Simulation summary

RbAuSe (space group Cmcm); PBE; calculated electronic band gap 1.7 eV
SrSbSe2Br, sheet; HSE06 (remark: doubtful: this k-mesh is coarse for a metal); electron work function 5.1 eV
titanium(IV) oxide (space group P3_221), +1.6% biaxial strain in (0001), no Poisson relaxation; rev-vdW-DF2; calculated electronic band gap 3.2 eV [measured: unstrained TiO2 (tetragonal): band gap = 3.05 eV]
YSc (space group P-6m2), +1.5% uniaxial strain along [0001], other dimensions held; PBEsol; calculated electronic band gap 0.0 eV
CaPd (space group Pm-3m), keeping the CaHg lattice; PBEsol; D(E) averaged from about 0.2 eV below to about 0.2 eV above E_F 0.419 states/eV per atom
Cu2SnO4 (space group Fd-3m); r2SCAN; net spin moment 0.3 Bohr magnetons per atom
PdAgSn8 (space group C222); PBE; lowest optical phonon frequency at Γ (imaginary shown as negative) 30.30 cm-1
MgZn3O4 (space group P3m1), -1% (11-20) biaxial strain; PBEsol; unit-cell edge length a 3.236 Å; unit-cell edge length c 10.26 Å; D_calc 5.023 g cm⁻³; average nearest-neighbor distance 1.968 Å; shortest Mg–neighbor distance in the first coordination shell 1.956 Å; d_max from Mg to its first coordination shell 1.978 Å